Computed values

r²SCAN+rVV10 gives (La, Al)-codoped HfO₂ in the antipolar Pbca structure (3.12% and 3.12% cation substitution, respectively, with compensating vacancies at 1.56% of O sites) (cell and ions relaxed to zero stress, single Hf₃₀LaAlO₆₃ SQS cell) an average Bader charge per La atom of 2.12 e, an average Bader charge per Hf atom of 2.73 e, an average Bader charge per Al atom of 2.59 e and an average Bader charge per O atom of -1.37 e.
transition-state theory on rev-vdW-DF2//r²SCAN+rVV10 gives the reaction O-H* + Si(NCO)4 → O-Si(NCO)3* + HNCO on a-SiO₂ (4.1 OH/nm²) (1.45 nm² periodic slab, gas held at 10 Pa) (remark: this method missed its lab check on sticking probabilities; one patch of a glass that a learned potential made; the slab has a lower form) a log10(k_rev/s⁻¹) at 250 °C of 1.1 and a log10 of the reaction probability per surface collision at 250 °C of -10.4.